DFT results

With LAK with a full core hole on r2SCAN geometries, we obtain for an O atom (neighbours In at 2.07 Å (which has 4 O), Zn at 2.08 Å (4 O), In at 2.16 Å (6 O), In at 2.21 Å (6 O)) in non-crystalline In–Ga–Zn oxide with [In]:[Ga]:[Zn] = 3:1:1 (quenched structure 7, no defects, broadening of 1 eV, energy axis shifted so the ZnO peak matches experiment) (remark: not checked against measurements; a learned potential made the glass) a peak cross-section of the O K-edge absorption (1st of 2 peaks) of 1.05 Mb and a peak cross-section of the O K-edge absorption (2nd of 2 peaks) of 0.64 Mb. With r2SCAN+rVV10, we obtain for dimethylaminotrimethylsilane adsorbed on the bare (100) surface of TaC (molecularly adsorbed at 0.78 per nm²) a net Bader charge on the adsorbate of -0.05 e and a work function change on adsorption of -0.88 eV. Calculations on a pair made of F incorporated on the O sublattice and Y incorporated on the Ge sublattice (F_O–Y_Ge) in quartz-type germanium dioxide (charge +1, spin 1/2, about C1 symmetry, nucleus: Ge with 4 O at 1.73 to 1.74 Å, 3.6 Å from the atom with the most spin) with DFT-HSE06 yield a quadrupole coupling eQVzz/h of ⁷³Ge of -10.6 MHz, a field-gradient asymmetry η of 0.83 and a net spin on the atom (in its Voronoi cell) of -0.001 electrons. With ωB97X-D3(BJ), we obtain for the gas-phase silylation Co(Me-amd)2 + Si2H6 → Co(Me-amd)(SiH3) + SiH3N(C(CH3)(NCH3))(CH3) (Me-amd: N,N'-dimethylacetamidinate) a Co-N distance (reacting bond in the first reactant) of 2.03 Å, a Co-N Mayer bond order (reacting bond in the first reactant) of 1.08, a Hirshfeld charge on the Co in the first reactant of 0.37 e, a Si-Si distance (reacting bond in the second reactant) of 2.33 Å, a Si-Si Mayer bond order (reacting bond in the second reactant) of 0.95 and a Hirshfeld charge on the Si at the reaction site in the second reactant of 0.2 e. Calculations on an O vacancy with added H near the interface of amorphous Al2O3 on amorphous SiO2 (2.6 Å into the amorphous Al2O3 from interface 1) with TASK (remark: one site in one model; the passivant doesn't stay bonded at the defect; includes a wider rearrangement of the stack; its depth differs with its charge; the same calculation in HSE06 missed its lab check) yield a transition level above valence band of amorphous Al2O3 (+3/+1) of 1.63 eV. With RPBE//rev-vdW-DF2, we obtain for the reaction Si₂Cl₆* → 2 SiCl₃* on Si-terminated TaSi₂(101̄2) precovered with 15.7 F per nm² (1.53 nm² surface supercell) (remark: the layer has a lower arrangement that the search missed; the barrier may be far too high, as the path may not begin at the reactant's lowest pose; the surface itself rearranges; counts from the reactant's rearranged layer; the top may be too high, as its layer is in a higher form than the reactant's; the search may have missed a lower arrangement of the layer; may include a further rebuilding of the surface; further bonds break past the saddle) an energy of the transition state relative to the gas-phase reactant of 5.62 eV and an energy of the transition state less that on the clean surface, both relative to the gas of 3.96 eV. Calculations on Ga on Si's site at the perfect screw dislocation in SiC in F-43m (Burgers vector 1/2⟨110⟩, line along ⟨110⟩, core structure: glide set, reconstructed with a double period, one defect per 12.3 Å of line) with DFT-r2SCAN (remark: this method missed its lab check in Si) yield a binding energy to the dislocation (positive if they attract, Fermi level 0.28 eV above the valence band) of 1.35 eV and a binding energy to the dislocation (positive if they attract, Fermi level 1.72 eV above the valence band) of 0.57 eV. With rev-vdW-DF2//r2SCAN+rVV10, we obtain for the removal of one surface atom as Mo(g) on initially bare Mo(100), after adsorbing 15.2 H per nm² (0.79 nm² cell) (remark: not checked against measurements; an upper bound; r2SCAN+rVV10's magnetism here may be an artefact) a removal energy (at the easiest site found, with any ligands taken from the surface) of 7.38 eV. Calculations on a single Sn adatom at a close-packed step of Pt(100) with RPBE yield an energy at the step's foot relative to the terrace of -0.027 eV. With r2SCAN+rVV10//rev-vdW-DF2, we obtain for Rh(CH2CHCH2)3 adsorbed on Rh(211) precovered with 7.9 NH per nm² (1.78 nm² cell) (remark: the same calculation in rev-vdW-DF2 missed its lab check on clean surfaces; an adsorbed state may be short-lived; it may split as it lands; the slab's lower magnetic state isn't used) a change in adsorption energy from the clean surface (positive if weaker) of 2.75 eV. Calculations on a surface Si atom (bonded to 3 Si, and to N of the adsorbate; 1.4 Å below the adsorbate-free surface's top heavy atom) beside reacted ZrCp(NMe2)3 (split into C9H17FN2Zr (with F from the slab, on F) and C2H6N (on Si)) on F/Si(100)-(2×1) (1 ML, one F per dimer atom) (θ = 0.85 nm⁻²) with r2SCAN on r2SCAN+rVV10 geometries (remark: other products may be lower) yield a Bader charge of Si (ground state) of 1.06 e. Calculations on the SeH⁺ + hmds + 2 e⁻ channel of gas-phase electron-impact ionization of SeH(hmds) (hmds: bis(trimethylsilyl)amido) with B2GP-PLYP-D3(BJ)//ωB97X-D3(BJ) (remark: not checked against measurements) yield a thermochemical threshold energy at 0 K of 12.33 eV. Calculations on an In atom (in C2H6InO3; bonded to 2 C, and to 2 O of the surface) of the adsorbed product of the step O-InMe2* + O3 → O-InMe(CH2-OOOH)* (earlier: InMe3 binds at O-H and loses Me as CH4) on hydroxylated bixbyite In₂O₃(111) surface with 3.4 bridging OH groups per nm² (θ = 0.56 nm⁻²) with r2SCAN+rVV10 (remark: the product may have lower forms) yield a shortest bond length In-C of 2.16 Å, a longest bond length In-C of 2.20 Å, a shortest bond length In-O (to the surface) of 2.12 Å, a longest bond length In-O (to the surface) of 2.16 Å and a height above the adsorbate-free surface's top heavy atom of 1.6 Å. Calculations on the gas-phase dissociation Zr(NMe2)3(SMe) → Zr(NMe2)3 + SMe with ωB97M-V//ωB97X-D3(BJ) (remark: not checked against measurements) yield a bond dissociation energy at 0 K of 3.85 eV. With r2SCAN+rVV10, we obtain for the reaction W-O + HBr → W-Br + H-O of one molecule with one W-O bond in WO₃ in the amorphous state (representative scissile bond of 1.91 Å, attacked W center 5-fold coordinated by O, departing O 2-fold by W with a bond angle of 108°) (remark: barely checked against measurements; a learned potential made the glass; its cells are open ones, with large voids; probably about 0.2 eV too low, to judge by coupled cluster on molecules; the search is unsure in glasses with a metal; the attacked bond doesn't fully break) a transition-state energy (relative to the free gas and the empty glass) of 0.19 eV and an activation barrier (from the molecule's lowest state beside the bond) of 0.78 eV. Calculations on a C atom (in C2H6N; bonded to 3 H and N; one of 2 alike) of the adsorbed product of the step Ti(NMe2)4 → Ti(NMe2)3* + NMe2* on bare Ni(111) (coverage 1.20 per nm²) with r2SCAN+rVV10 (remark: the product may have lower forms) yield a shortest bond length C-H of 1.09 Å, a longest bond length C-H of 1.10 Å, a bond length C-N of 1.46 Å and a height above the adsorbate-free surface's top heavy atom of 2.6 Å.